First-principles data

Calculations on the (10-1) surface of HfZr2C3 in C2/m with DFT-r2SCAN yield a surface energy of 1.8 J/m². Calculations on the Al8SrNa7O15N(-111) surface in P1 with DFT-r2SCAN (remark: may be polar) yield a surface energy of 1.4 J/m².